DFT results

Q: What does EAM (force field) give for the Zr-Ti-Ag compound Zr<sub>2</sub>Ti<sub>2</sub>Ag in #65?
A: The K<sub>0</sub> is 103 GPa.

Q: What does PBEsol give for NaPuCO5 in P63/mmc?
A: The density is 5.883 g/cm3, the mean nearest-neighbour (NN) spacing is 1.672 Å, the unit cell dimension a is 5.016 Å, the lattice parameter c is 9.301 Å and the mean bond length between the Na site and its 12 nearest neighbours is 2.886 Å.

Q: What does PET-OMat-S (machine-learned potential) give for Zn8In in I4/mmm?
A: The enthalpy of formation is 0.05 eV/atom.

Q: What does rev-vdW-DF2 give for trigonal Ge<sub>2</sub>Bi<sub>2</sub>Te<sub>5</sub> (biaxially strained by -1.6% in the (0001) plane)?
A: The electron band mass is 0.14 m₀.

Q: What does MACE-MPA-0 (machine-learned potential) give for Ca<sub>3</sub>ZrTiRuO<sub>9</sub> in #38?
A: The cell volume per atom is 12.8 A^3/atom.

Q: What does r²SCAN give for Sc<sub>8</sub>Te<sub>3</sub>Se<sub>9</sub> in #5 (biaxially strained by +1.5% in the (010) plane)?
A: The cell volume per atom is 26.3 A^3/atom.

Q: What does r²SCAN give for the Ti-Co-Ni-Al compound TiCoNi<sub>2</sub>Al<sub>4</sub> in #123?
A: The cell volume per atom is 12.7 A^3/atom.

Task: estimate the r²SCAN result for the Cu-Ni-Al compound CuNiAl in #156.
Answer: cell volume per atom 12.3 A^3/atom